{"formula": "Al₃As₄Ga₃P₂", "sg": "P3m1", "case": "+1.12% shear strain between [1-100] and [0001]", "xc": "PET-OMat-S (machine-learned potential)", "strain energy [meV atom⁻¹]": 0.275, "σ_shear [GPa]": 0.369}
{"formula": "SSb₂SeTe", "sg": "R3m", "case": "+0.75% biaxial strain in the (0001) plane", "xc": "MACE-MPA-0+D3(BJ) (machine-learned potential)", "strain energy [meV atom⁻¹]": 0.582, "average of the two in-plane principal stresses (tension taken as positive) [GPa]": 0.462}
{"formula": "NiAs-type MgTe", "sg": "P6₃/mmc", "case": "+1% biaxial strain in the (10-10) plane", "xc": "SevenNet-l3i5+D3(BJ) (machine-learned potential)", "strain energy [meV atom⁻¹]": 1.252, "average of the two in-plane principal stresses (tension taken as positive) [GPa]": 0.780}
{"formula": "Pb₄Se₅Sn", "sg": "I4/mmm", "case": "-3% biaxial strain in the (001) plane", "xc": "GFN1-xTB (tight binding)", "strain energy [meV atom⁻¹]": 43.81, "average of the two in-plane principal stresses (tension taken as positive) [GPa]": -9.672}
{"formula": "S₅SeSn₃", "sg": "P3m1", "case": "-0.75% biaxial strain in the (0001) plane", "xc": "PBE+D3(BJ)", "strain energy [meV atom⁻¹]": 1.212, "average of the two in-plane principal stresses (tension taken as positive) [GPa]": -1.097}
{"formula": "AlGa₂InSb₄", "sg": "R3m", "case": "+3% biaxial strain in the (0001) plane, other dimensions held", "xc": "DFT-PBEsol", "strain energy [meV atom⁻¹]": 18.36, "average of the two in-plane principal stresses (tension taken as positive) [GPa]": 3.066}
{"formula": "GeSc₂Se₂Te₂", "sg": "I-4m2", "case": "-2.4% biaxial strain in the (001) plane", "xc": "PET-OMat-S (machine-learned potential)", "strain energy [meV atom⁻¹]": 14.44, "average of the two in-plane principal stresses (tension taken as positive) [GPa]": -3.887}
{"formula": "C₂HfZr", "sg": "R-3m", "case": "+1.5% shear strain between [1-100] and [0001]", "xc": "PET-OMAD-S (machine-learned potential)", "strain energy [meV atom⁻¹]": 1.504, "σ_shear [GPa]": 2.615}
{"formula": "CoCu₂Pd₃Sn₆", "sg": "P-3m1", "case": "-1% uniaxial strain along [0001]", "xc": "DFT-r2SCAN", "strain energy [meV atom⁻¹]": 0.444, "axial stress under uniaxial loading (tensile positive) [GPa]": -1.040}
{"formula": "HgSeTeZn", "sg": "R3m", "case": "+1% uniaxial strain along [11-20]", "xc": "DFT-HSE06", "remark": "doubtful: it includes the strain energy of another functional's geometry", "strain energy [meV atom⁻¹]": 1.134}
{"formula": "AsCa₃Sb", "sg": "Pm-3m", "case": "+1.2% uniaxial strain along [110]", "xc": "PBE+D3(BJ)", "strain energy [meV atom⁻¹]": 0.711, "axial stress under uniaxial loading (tensile positive) [GPa]": 0.602}
{"formula": "Ag₉BiInSn", "sg": "Amm2", "case": "+1.5% uniaxial strain along [100]", "xc": "MACE-MPA-0 (machine-learned potential)", "strain energy [meV atom⁻¹]": 0.399, "axial stress under uniaxial loading (tensile positive) [GPa]": 0.440}
{"formula": "La₂O₂Se", "sg": "P-3m1", "case": "-3% biaxial strain in the (0001) plane", "xc": "PET-OMat-S (machine-learned potential)", "strain energy [meV atom⁻¹]": 20.38, "average of the two in-plane principal stresses (tension taken as positive) [GPa]": -5.487}
{"formula": "AuTeI", "sg": "P21/c", "case": "-3% biaxial strain in the (010) plane", "xc": "DFT (LDA)", "remark": "doubtful: it includes the strain energy of another functional's geometry", "strain energy [meV atom⁻¹]": -0.230}
{"formula": "Si₃Sn", "sg": "P-4m2", "case": "-0.8% biaxial strain in the (001) plane", "xc": "GFN1-xTB (tight binding)", "strain energy [meV atom⁻¹]": 0.977, "average of the two in-plane principal stresses (tension taken as positive) [GPa]": -0.826}
{"formula": "B₆Ca", "sg": "Pm-3m", "case": "+2.4% biaxial strain in the (110) plane, other dimensions held", "xc": "rVV10", "strain energy [meV atom⁻¹]": 12.42, "average of the two in-plane principal stresses (tension taken as positive) [GPa]": 7.704}
{"formula": "AlAsBiIn", "sg": "Pmm2", "case": "+1.2% shear strain between [010] and [001]", "xc": "DFT-PBEsol", "strain energy [meV atom⁻¹]": 0.373, "σ_shear [GPa]": 0.336}
{"formula": "HfNbO₈Zr₂", "sg": "Pmm2", "case": "+1.5% uniaxial strain along [100]", "xc": "DFT-PBE", "strain energy [meV atom⁻¹]": 1.776, "axial stress under uniaxial loading (tensile positive) [GPa]": 3.360}
{"formula": "MgZnO2", "sg": "Pm", "case": "+1.5% shear strain between [001] and [010]", "xc": "MACE-MPA-0 (machine-learned potential)", "strain energy [meV atom⁻¹]": 0.337, "σ_shear [GPa]": 0.586}
{"formula": "Ge₃N₈Si₃", "sg": "Cc", "case": "+3% biaxial strain in the (010) plane", "xc": "DFT-PBE", "strain energy [meV atom⁻¹]": 23.69, "average of the two in-plane principal stresses (tension taken as positive) [GPa]": 10.46}
{"formula": "rock-salt SnTe", "sg": "Fm-3m", "case": "-1% biaxial strain in the (001) plane", "xc": "LAK", "strain energy [meV atom⁻¹]": 2.230, "average of the two in-plane principal stresses (tension taken as positive) [GPa]": -1.199}
{"formula": "Si4Ge3Sn", "sg": "Cm", "case": "+2.4% uniaxial strain along [010]", "xc": "PET-MAD-S 1.6 (machine-learned potential)", "strain energy [meV atom⁻¹]": 4.459, "axial stress under uniaxial loading (tensile positive) [GPa]": 2.590}
{"formula": "F₄KNaNi", "sg": "Fmm2", "case": "-1.5% biaxial strain in the (001) plane", "xc": "CHGNet 0.3.0 (machine-learned potential)", "strain energy [meV atom⁻¹]": 2.083, "average of the two in-plane principal stresses (tension taken as positive) [GPa]": -1.619}
{"formula": "stannite CdCu₂SiTe₄", "case": "+1.6% uniaxial strain along [110]", "xc": "DFT-PBEsol", "strain energy [meV atom⁻¹]": 1.107}
{"formula": "Hg₄Se₃Te₃Zn₂", "sg": "Pm", "case": "+1% biaxial strain in the (100) plane", "xc": "Stillinger-Weber (force field)", "strain energy [meV atom⁻¹]": 1.354, "average of the two in-plane principal stresses (tension taken as positive) [GPa]": 0.763}
{"formula": "W2ReO9", "sg": "P-3m1", "case": "+2.4% biaxial strain in the (0001) plane, other dimensions held", "xc": "DFT-PBEsol", "remark": "doubtful", "strain energy [meV atom⁻¹]": 24.41}
{"formula": "N₃TaW₂", "sg": "P-6m2", "case": "-1% uniaxial strain along [0001]", "xc": "CHGNet 0.3.0 (machine-learned potential)", "strain energy [meV atom⁻¹]": 1.141, "axial stress under uniaxial loading (tensile positive) [GPa]": -3.281}
{"formula": "GeNi₂Si", "sg": "Pmc2₁", "case": "-3.6% uniaxial strain along [100], other dimensions held", "xc": "DFT-r2SCAN", "remark": "doubtful: it includes the strain energy of another functional's geometry", "strain energy [meV atom⁻¹]": 15.78}
{"formula": "CoAg2Cu", "sg": "Ama2", "case": "+2% uniaxial strain along [010], other dimensions held", "xc": "SevenNet-l3i5 (machine-learned potential)", "strain energy [meV atom⁻¹]": 2.377, "axial stress under uniaxial loading (tensile positive) [GPa]": 2.481}
{"formula": "Cu2InAlSe4", "sg": "I-4", "case": "-3% uniaxial strain along [100]", "xc": "DFT-PBEsol", "strain energy [meV atom⁻¹]": 2.790, "axial stress under uniaxial loading (tensile positive) [GPa]": -1.251}
{"formula": "beta-GaSe", "case": "+1.6% biaxial strain in the (0001) plane", "xc": "PET-MAD-S 1.6+D3(BJ) (machine-learned potential)", "strain energy [meV atom⁻¹]": 4.531, "average of the two in-plane principal stresses (tension taken as positive) [GPa]": 1.796}
{"formula": "lonsdaleite Si", "case": "+3.6% biaxial strain in the (0001) plane, other dimensions held", "xc": "SevenNet-0 (machine-learned potential)", "strain energy [meV atom⁻¹]": 32.67, "average of the two in-plane principal stresses (tension taken as positive) [GPa]": 6.439}